At the DFT-HSE06 level, the (101) surface of Mg2Sc2Co (I4/mmm) (12.3 Å film) shows an electronic density of states near the Fermi level (within about 0.2 eV) of 0.434 states/eV per atom, a spin polarization near the Fermi level of 22.22 % and a largest single-site spin moment (m_max) of 1.693 μB.
According to r2SCAN+rVV10, the (10-11) surface of ZrCr6Ge6 (P6/mmm) (7.6 Å film) (remark: doubtful) has an electronic density of states near the Fermi level (within about 0.2 eV) of 0.622 states/eV per atom, a spin polarization near the Fermi level of 13.13 % and a largest single-site spin moment (m_max) of 3.068 μB.
According to DFT (LDA), the (010) surface of PdGa3Sn (P21/m) (5.8 Å film) (remark: doubtful) has an electronic density of states near the Fermi level (within about 0.2 eV) of 0.412 states/eV per atom.
At the r2SCAN+rVV10 level, the (100) surface of CoTe2 (C2/m) (9.6 Å film) shows an electronic density of states near the Fermi level (within about 0.2 eV) of 0.591 states/eV per atom.
At the DFT-r2SCAN level, the (100) surface of Pt2CuZn (I4/mmm) (9.9 Å film) shows an electronic density of states near the Fermi level (within about 0.2 eV) of 0.334 states/eV per atom.
According to DFT-HSE06, intermetallic BaCaPt (001) (P4/nmm) (film 16.1 angstroms in thickness) has an electronic density of states near the Fermi level (within about 0.2 eV) of 0.310 states/eV per atom.
According to DFT-r2SCAN, intermetallic Ba2SrAg (100) (Pnma) (film 12.7 angstroms in thickness) has an electronic density of states near the Fermi level (within about 0.2 eV) of 1.273 states/eV per atom.
At the HISS level, the (10-10) face of barium copper arsenide (BaCu4As2) (R-3m) (film 6.0 angstroms in thickness) shows an electronic density of states near the Fermi level (within about 0.2 eV) of 0.243 states/eV per atom.
At the MS-PBEl level, intermetallic La2InGa (110) (P4/mmm) (film 5.4 angstroms in thickness) (remark: doubtful) shows an electronic density of states near the Fermi level (within about 0.2 eV) of 0.758 states/eV per atom.
At the BEEF-vdW level, a (100) thin film of barium gold arsenide (BaAu4As2) (roughly 12 angstroms thick, using the ordered phase's crystallographic axes) shows an electronic density of states near the Fermi level (within about 0.2 eV) of 0.330 states/eV per atom.
At the DFT-HSE06 level, intermetallic PdAuAg4 (010) (C2/m) (film 8.1 angstroms in thickness) shows an electronic density of states near the Fermi level (within about 0.2 eV) of 0.208 states/eV per atom.
At the DFT-HSE06 level, intermetallic PdAu2Al6 (001) (Immm) (film 12.6 angstroms in thickness) shows an electronic density of states near the Fermi level (within about 0.2 eV) of 0.332 states/eV per atom.
At the vdW-DF3-opt2 level, the (001) face of niobium cobalt germanide (NbCoGe) (Pnma) (film 3.5 angstroms in thickness) shows an electronic density of states near the Fermi level (within about 0.2 eV) of 1.279 states/eV per atom.
At the DFT-PBEsol level, the (010) surface of La2CoPtGe4 (Amm2) (6.4 Å film) shows an electronic density of states near the Fermi level (within about 0.2 eV) of 0.974 states/eV per atom.
According to vdW-DF-cx, intermetallic IrCo5Al6 (010) (Cmmm) (film 12.1 angstroms in thickness) has an electronic density of states near the Fermi level (within about 0.2 eV) of 0.503 states/eV per atom.
At the LDA (VWN) level, intermetallic FePtCu (110) (Imm2) (film 8.6 angstroms in thickness) shows an electronic density of states near the Fermi level (within about 0.2 eV) of 0.706 states/eV per atom, a spin polarization near the Fermi level of -50.61 % and a largest single-site spin moment (m_max) of 2.967 μB.